Calculated properties

An aluminum-on-silicon substitution (site 2 of 5) in Ge₆Si₅C [Pmm2, orthorhombic] (sublattice concentration 1/20) was studied in DFT-LDA, where its density of states within about 0.4 eV of the Fermi level equals 0.100 states/eV per atom.

The (110) facet of Co₂La₆N [C2/m, monoclinic] (t_film = 14.9 Å) was studied in r2SCAN meta-GGA, where its surface energy equals 0.6 J/m².

Within DFT (PBEsol), Al₅AgNiRhCo₂ [Amm2, orthorhombic] is found to have a volume of 13 Å³ per atom.

A tungsten-on-germanium substitution in GeCu₂O₄ [Fddd, orthorhombic] (sublattice concentration 1/4) was studied in r2SCAN meta-GGA, where its net spin moment of the cell equals 0.000 μB and its largest spin moment on one atom equals 0.561 μB.

Within DFT (PBEsol), a neutral zirconium vacancy in AlNb₂Zr [P4/mmm, tetragonal] (32 atoms per supercell, pure elements as reference) is found to have a defect formation energy of 2.9 eV.

The (100) facet of Al₈Nb₃ [C2/m, monoclinic] (t_film = 13.8 Å) was studied in DFT (PBEsol), where its work function equals 4.0 eV.

Within PET-OMAD-S (machine-learned potential), PtY₈P₃Te₄ [R3̄m, rhombohedral] is found to have a bulk modulus of 73 GPa.

Hf2Ta2AlC3 [P63/mmc] was studied in r2SCAN meta-GGA, where its lattice constant a equals 3.188 Å and its lattice constant c equals 24.43 Å.

Within DFT (PBEsol), a neutral tantalum vacancy in IrTaO₄ [C2/m, monoclinic] (cell size N_atoms = 48) (remark: doubtful: the moment doesn't fit the electron count, so bands are partly filled on this k-mesh) is found to have a net spin moment of the cell of 1.828 μB and a largest spin moment on one atom of 0.807 μB.

A hafnium-on-titanium substitution (site 1 of 2) in Ti₃Ba₄O₁₀ [Fmm2, orthorhombic] (sublattice concentration 1/6) was studied in HSE06 hybrid DFT (remark: doubtful), where its substitution energy equals -1.0 eV.

The neutral silver self-interstitial in Ag₂GeTe₃ [Cm, monoclinic] (cell size N_atoms = 30) was studied in DFT (PBEsol), where its largest shift of a host atom equals 1.960 Å.

Within HSE06 hybrid DFT, Hf3ZrIn4N8 [I4mm] is found to have a theoretical band gap of 0.0 eV.

Within DFT (PBEsol), the (100) facet of ordered In₀.₈Ga₀.₂As [I4̄, tetragonal] (t_film = 19.0 Å) is found to have a surface energy of 0.8 J/m².

A selenium-on-sulfur substitution in TiCu₂AgS₄ [I4̄2m, tetragonal] (sublattice concentration 1/16) was studied in PET-OMat-S (machine-learned potential), where its substitution energy equals 0.2 eV.

Within HSE06 hybrid DFT, an oxygen-on-nitrogen substitution in pyrite-type palladium pernitride (sublattice concentration 1/32) is found to have a theoretical gap between filled and empty levels of 0.000 eV.

Within DFT (PBEsol), BiSn₄Ca₂Sb₃ [Pm, monoclinic] is found to have an energy of mixing from CaSn2Bi2 and CaSn2Sb2 in the Cmcm structure of -1.705 meV/atom.

Within DFT (PBEsol), the (001) facet of Pb₃S₂Br₂ [C2/m, monoclinic] (t_film = 7.6 Å) is found to have a surface energy of 0.1 J/m².

ordered Mg₀.₂₅Cd₀.₂₅Zn₀.₅S [P3m1, trigonal] was studied in PET-OMat-S+D3(BJ) (machine-learned potential), where its elastic constant C44 equals 19.88 GPa and its Poisson's ratio (Hill average) equals 0.342.

Within HSE06 hybrid DFT, the (0001) facet of InPt₃ [P6₃/mmc, hexagonal] (t_film = 6.9 Å) is found to have a work function of 5.2 eV.

Within r2SCAN meta-GGA, a neutral copper-on-nickel antisite defect in Cu₂NiSi [I4̄m2, tetragonal] (32 atoms per supercell, pure elements as reference) is found to have a defect formation energy of 0.5 eV.

The (001) facet of In₃Pd₂Ca₂ [C2/m, monoclinic] (t_film = 13.6 Å) was studied in DFT (PBEsol), where its density of states within about 0.2 eV of the Fermi level equals 0.656 states/eV per atom.

The (010) surface of Ge4S2SeTe [P21/m] (9.8 Å film) was studied in r2SCAN meta-GGA, where its electron affinity equals 4.1 eV.

Within r2SCAN+D3(BJ), a neutral zirconium vacancy (site 2 of 3) in Zr₅P₂Se₄ [C2/m, monoclinic] (33 atoms per supercell, pure elements as reference) is found to have a defect formation energy of 2.5 eV.

Ta substituting for Cu in ilmenite-type CuVO3 [R-3] (1 in 8) was studied in r2SCAN meta-GGA, where its lattice constant a equals 4.985 Å, its lattice constant c equals 14.03 Å, its mean distance from the doped site to its 6 nearest neighbours equals 2.001 Å and its change in volume per atom equals 2.050 %.

A neutral platinum vacancy in Au₃Pt [C2/m, monoclinic] (Pt-rich limit, 32-atom supercell) was studied in HSE06 hybrid DFT (remark: doubtful: it includes the strain energy of another functional's geometry), where its defect formation energy equals 0.7 eV.

Within r2SCAN meta-GGA, the (110) facet of CuCo₄Ti₅ [P4/mmm, tetragonal] (t_film = 6.2 Å) (remark: doubtful) is found to have a surface energy of 2.2 J/m².

The (010) facet of Cd₃SeTe₂ [Cc, monoclinic] (t_film = 13.5 Å) was studied in DFT (PBEsol), where its electron affinity equals 4.2 eV.

GaIn₂BiS₆ [P2₁/m, monoclinic] was studied in r2SCAN meta-GGA, where its shortest distance between two atoms equals 2.247 Å.

The (100) facet of Ga₃ZnY [I4mm, tetragonal] (t_film = 10.4 Å) was studied in DFT (PBEsol), where its surface energy equals 0.9 J/m².

Pb₂Cl₅F [I4mm, tetragonal] was studied in HSE06 hybrid DFT, where its mean electron mass equals 0.38 electron masses.

The (001) facet of NiSrGe₂ [Cmcm, orthorhombic] (t_film = 8.3 Å) was studied in N12, where its density of states within about 0.2 eV of the Fermi level equals 0.669 states/eV per atom.

Within MACE-MPA-0 (machine-learned potential), the (112̄0) facet of BiTlNaRb [R3m, rhombohedral] (t_film = 10.6 Å) is found to have a surface energy of 0.2 J/m².